{"formula": "W₂SrBaO₈(100) surface", "sg": "I4̄m2, no. 119", "case": "7.8 Å film", "xc": "HSE06", "CBM depth below vacuum [eV]": 2.03}
{"formula": "lithium fluorosulfonate", "sg": "C2/m, no. 12", "case": "2D form, 1 layer", "xc": "mBEEF", "CBM depth below vacuum [eV]": 1.80}
{"formula": "SnMn₂F₆(112̄0) surface", "sg": "P3̄1m, no. 162", "case": "11.1 Å film", "xc": "LDA", "CBM depth below vacuum [eV]": 3.04}
{"formula": "MoWSe₂Te₂", "case": "2D form", "xc": "HSE06", "CBM depth below vacuum [eV]": 3.66}
{"formula": "Na2PdH6", "sg": "Fm-3m", "case": "(111) surface, 12.5 Å film", "xc": "HSE12s", "CBM depth below vacuum [eV]": 2.25}
{"formula": "GeSbSe", "sg": "C2/m, no. 12", "case": "2D form, 1 layer", "xc": "LDA", "CBM depth below vacuum [eV]": 4.51}
{"formula": "NiMnLa₂O₆(010) surface", "sg": "P2₁/c, no. 14", "case": "10.8 Å film", "xc": "r2SCAN+rVV10", "CBM depth below vacuum [eV]": 4.39}
{"formula": "FeLaF₆(001) surface", "sg": "Fm3̄m, no. 225", "case": "4.3 Å film", "xc": "r2SCAN", "CBM depth below vacuum [eV]": 4.89}
{"formula": "SnGeSTe", "sg": "Pm, no. 6", "case": "2D form, 1 layer", "xc": "r2SCAN+rVV10", "remark": "doubtful", "CBM depth below vacuum [eV]": 4.27}
{"formula": "HfY₂MgO₆(010) surface", "sg": "P2₁/c, no. 14", "case": "5.7 Å film", "xc": "PBEsol", "CBM depth below vacuum [eV]": 2.34}
{"formula": "NaGeP(112̄0) surface", "sg": "P6₃mc, no. 186", "case": "7.2 Å film", "xc": "PBEsol", "CBM depth below vacuum [eV]": 3.09}
{"formula": "Be3ZnCd2Se3Te3", "sg": "P31m", "case": "(10-10) surface, 6.1 Å film", "xc": "PBEsol", "CBM depth below vacuum [eV]": 3.62}
{"formula": "PdRb₂F₆(111) surface", "sg": "Fm3̄m, no. 225", "case": "4.9 Å film", "xc": "rev-vdW-DF2", "CBM depth below vacuum [eV]": 4.23}
{"formula": "CaO₄Cl₂", "sg": "Ccce, no. 68", "case": "2D form, 1 layer", "xc": "LDA", "CBM depth below vacuum [eV]": 1.87}
{"formula": "GaBiO₃(001) surface", "sg": "P2₁/c, no. 14", "case": "15.1 Å film", "xc": "mBEEF", "CBM depth below vacuum [eV]": 2.65}
{"formula": "SnHg₂SiAs₄(100) surface", "sg": "I4̄, no. 82", "case": "12.0 Å film", "xc": "r2SCAN", "CBM depth below vacuum [eV]": 4.31}
{"formula": "Cs2SnHg2Te4", "sg": "C2/m", "case": "(100) surface, 8.1 Å film", "xc": "PBEsol", "CBM depth below vacuum [eV]": 3.33}
{"formula": "AlAuClBr₃", "sg": "P1, no. 1", "case": "2D form, 2 layers", "xc": "r2SCAN+D4", "remark": "doubtful", "CBM depth below vacuum [eV]": 3.99}
{"formula": "triclinic niobium trisulfide", "case": "2D form, 2 layers", "xc": "rev-vdW-DF2", "CBM depth below vacuum [eV]": 4.79}
{"formula": "Bi₂Sr₂O₂Te₃(010) surface", "sg": "C2/m, no. 12", "case": "4.2 Å film", "xc": "WC", "CBM depth below vacuum [eV]": 3.21}
{"formula": "MgBa₂H₆(111) surface", "sg": "Fm3̄m, no. 225", "case": "4.6 Å film", "xc": "HSE06", "CBM depth below vacuum [eV]": 0.73}
{"formula": "GaInAg₂Te₄(100) surface", "sg": "I4̄2m, no. 121", "case": "6.3 Å film", "xc": "HSE06", "CBM depth below vacuum [eV]": 3.63}
{"formula": "Al₂In₂BAs₅(112̄0) surface", "sg": "R3m, no. 160", "case": "6.0 Å film", "xc": "HSE06", "CBM depth below vacuum [eV]": 4.34}
{"formula": "matlockite-type BaFCl", "sg": "P4/nmm", "case": "(100) surface, 6.5 Å film", "xc": "HSE06", "CBM depth below vacuum [eV]": 0.96}